Calculated properties

compound	system	theory	remark	result
siloxane-bridged bare (0001) termination of α-quartz SiO₂	C atom (in C2H6N; bonded to 3 H and N; one of 2 alike) of the adsorbed product of the step SiMe3(NMe2) → SiMe3* + NMe2*, adsorption density 0.70 nm⁻²	HSE06 ΔSCF on r²SCAN+rVV10 geometries	not checked against measurements; the product may have lower forms	C 1s core-electron binding energy (CEBE) relative to that of C with 3 H and one N as bonded neighbours in the free Me3SiNMe2 molecule -0.07 eV
bare monoclinic HfO2(-111)	C atom (in C4H13N2Si; bonded to 3 H and N; one of 4 alike) of the adsorbed product of the step SiH(NMe2)3 → SiH(NMe2)2* + NMe2*, coverage 0.76 per nm²	HSE06 ΔSCF on r²SCAN+rVV10 geometries	not checked against measurements; the product may have lower forms	C 1s core-electron binding energy shift (ΔCEBE) from C attached to 3 H and one N in gaseous (Me2N)3SiH 0.42 eV
clean m-ZrO₂(-111)	C atom (bonded to 3 H and Al; one of 2 alike) of intact adsorbed AlMe2(OiPr), adsorption density 0.75 nm⁻²	PBEsol ΔSCF on r²SCAN+rVV10 geometries	not checked against measurements	C 1s binding energy shift relative to C bonded to 3 H and Al in gas-phase AlMe2(OiPr) -1.04 eV